First-principles data

DFT (r2SCAN) gives pyrochlore Y2Ge2O7 [Fd-3m] a volumetric mass density of 5.90 g/cc, an energy relative to competing phases of -54 meV/atom and a cohesive energy of 6.09 eV per atom.

DFT (r2SCAN) predicts that Rb5NdO4 [Pbca] has a volumetric mass density of 4.11 g/cc and an energy relative to competing phases of 8 meV/atom.

DFT (r2SCAN) gives Mo2Ge2C [P63/mmc] a volumetric mass density of 7.88 g/cc, an energy relative to competing phases of 143 meV/atom, a cohesive energy of 5.33 eV per atom and an electronic DOS g(E_F) of 0.43 per eV per atom.

DFT (r2SCAN) gives Sc16Cu32Ga15Sb [Im-3m] (no spin) a volumetric mass density of 7.01 g/cc, a cohesive energy of 4.06 eV per atom and an electronic DOS g(E_F) of 0.326 per eV per atom.

DFT (r2SCAN) predicts that LaB2O4Cl [P-1] has a volumetric mass density of 3.99 g/cc, an energy relative to competing phases of -10 meV/atom and a cohesive energy of 6.55 eV per atom.

r2SCAN+rVV10 predicts that Ba2YInTe5 [Cmc21] has a volumetric mass density of 5.68 g/cc, an energy relative to competing phases of -10 meV/atom and a cohesive energy of 4.23 eV per atom.

DFT (r2SCAN) gives Bi4WSi5O18 [Pm] a volumetric mass density of 6.08 g/cc, an energy relative to competing phases of 124 meV/atom and a cohesive energy of 5.53 eV per atom.

r2SCAN+rVV10 predicts that NaTmS2 [R-3m] has a volumetric mass density of 4.94 g/cc and an energy relative to competing phases of -179 meV/atom.

As measured, LaP3O9 (amorphous) has a density of 3.26 g/cm³ (melt-quenched glass). r2SCAN+rVV10 predicts that LaP3O9 [C2221] has a volumetric mass density of 3.49 g/cc, an energy relative to competing phases of -4 meV/atom and a cohesive energy of 5.86 eV per atom.

DFT (r2SCAN) predicts that Hf36MoSn18P17 [P-3m1] has a volumetric mass density of 10.26 g/cc, an energy relative to competing phases of 115 meV/atom, a cohesive energy of 5.68 eV per atom and an electronic DOS g(E_F) of 0.58 per eV per atom.

DFT (r2SCAN) predicts that Tb2Fe3Al [R-3m] has a volumetric mass density of 8.16 g/cc, an energy relative to competing phases of 42 meV/atom and an electronic DOS g(E_F) of 0.69 per eV per atom.

Measurements on RuS2 (Pa-3) find a density of 6 g/cm³ (laurite, pyrite type) and a cohesive energy of 4.88 eV per atom. DFT (r2SCAN) predicts that pyrite-type RuS2 [Pa-3] has a volumetric mass density of 6.14 g/cc, an energy relative to competing phases of -413 meV/atom and a cohesive energy of 4.77 eV per atom.

r2SCAN+rVV10 predicts that CdZn3S4 [P-43m] has a volumetric mass density of 4.39 g/cc, an energy relative to competing phases of 17 meV/atom and a cohesive energy of 3.23 eV per atom.

DFT (r2SCAN) gives KVOF4 [P21/c] a volumetric mass density of 3.00 g/cc, an energy relative to competing phases of -65 meV/atom and a cohesive energy of 4.74 eV per atom.

rev-vdW-DF2 gives BiSbTe3 [R3m] a volumetric mass density of 6.93 g/cc and an energy relative to competing phases of 7 meV/atom.

DFT (r2SCAN) gives MgPtIn [Pnma] a volumetric mass density of 9.63 g/cc, an energy relative to competing phases of 40 meV/atom, a cohesive energy of 3.92 eV per atom and an electronic DOS g(E_F) of 0.32 per eV per atom.